Calculated properties

r²SCANh predicts that K2CuSb in Cmcm has a calculated E_gap of 1.83 eV.
HSE06 hybrid DFT gives tetragonal MoBe3Cd4Sn8P16 in I-4 a calculated E_gap of 0.53 eV.